Simulation summary

With GGA-PBEsol, we obtain for Cu3Pt (Pmm2, no. 25) (-2% uniaxial strain along [010]) a V/N of 12.4 Å³/atom.